4H-SiC(000$\bar{1}$) terminated by one H per top-layer C atom, after adsorption of 4.1 H nm⁻², surface area of 0.98 nm² per cell by HSE06//r2SCAN+rVV10 (remark: a rebuilt layer, which a real surface needn't reach; on the hexagonally stacked one of this polytype's two terraces; r2SCAN+rVV10 missed its lab check on level shifts) -> shift of the vacuum level from the unmodified surface (against the potential deep in the slab) 0.45 eV
diamond(100)-(2×1), with one H on each dimer atom, after adsorbing 2.0 O per nm², surface area of 1.01 nm² per cell by HSE06//r2SCAN+rVV10 (remark: a rebuilt layer, which a real surface needn't reach; r2SCAN+rVV10 missed its lab check on level shifts) -> shift of the vacuum level from the unmodified surface (against the potential deep in the slab) 0.34 eV
hydroxylated MgO(111) with 13.1 of its 13.1 bridging OH groups per nm² replaced by Cl, surface area of 0.92 nm² per cell by rev-vdW-DF2//r2SCAN+rVV10 (remark: a rebuilt layer, which a real surface needn't reach) -> shift of the vacuum level from the unmodified surface (against the potential deep in the slab) 4.10 eV
initially bare monoclinic HfO2(-111), after replacing 6.9 O per nm² by 2 Br each, 1.31 nm² cell by rev-vdW-DF2//r2SCAN+rVV10 (remark: a rebuilt layer, which a real surface needn't reach) -> shift of the vacuum level from the unmodified surface (against the potential deep in the slab) 1.82 eV
InP(110) + 8.2 Br/nm² (adsorbed on the bare surface), surface area of 1.47 nm² per cell by r2SCAN+rVV10 (remark: a rebuilt layer, which a real surface needn't reach; this method missed its lab check on level shifts) -> shift of the vacuum level from the unmodified surface (against the potential deep in the slab) 1.62 eV
SrO-terminated (001) face of tetragonal SrTiO$_{3}$, bare to begin with, after each of 5.0 O per nm² is replaced by 2 Cl, surface area of 1.21 nm² per cell by r2SCAN+rVV10 (remark: a rebuilt layer, which a real surface needn't reach) -> shift of the vacuum level from the unmodified surface (against the potential deep in the slab) 3.44 eV
GaN(0001), with OH on three in four of the top Ga atoms and H2O on the rest, after adsorbing 1.0 HF per nm², 1.05 nm² cell by rev-vdW-DF2//r2SCAN+rVV10 (remark: a rebuilt layer, which a real surface needn't reach; the polar slab has an unscreened field; the starting surface has a lower form) -> shift of the vacuum level from the unmodified surface (against the potential deep in the slab) 0.50 eV
a rearranged form of hydroxylated hexagonal La2O3(0001), with OH, after adsorbing 5.0 HCl per nm², 1.20 nm² cell by rev-vdW-DF2//r2SCAN+rVV10 (remark: a rebuilt layer, which a real surface needn't reach) -> shift of the vacuum level from the unmodified surface (against the potential deep in the slab) 0.93 eV
HF/α-MoO$_{3}$(010) adsorption system (5.4 molecules nm⁻², initially clean surface), surface area of 1.29 nm² per cell by r2SCAN+rVV10 (remark: a rebuilt layer, which a real surface needn't reach; the slab may be too thin) -> shift of the vacuum level from the unmodified surface (against the potential deep in the slab) -0.89 eV
originally bare Cu$_{2}$O(111) in which 4.8 O per nm² were replaced by 2 Cl apiece, surface area of 1.24 nm² per cell by r2SCAN+rVV10 (remark: a rebuilt layer, which a real surface needn't reach) -> shift of the vacuum level from the unmodified surface (against the potential deep in the slab) 0.69 eV
initially clean a-Al$_{2}$O$_{3}$ with substitutional S_O at an areal density of 5.4 nm⁻², surface area of 1.11 nm² per cell by r2SCAN+rVV10 (remark: a rebuilt layer, which a real surface needn't reach; one patch of a glass that a learned potential made) -> shift of the vacuum level from the unmodified surface (against the potential deep in the slab) 1.23 eV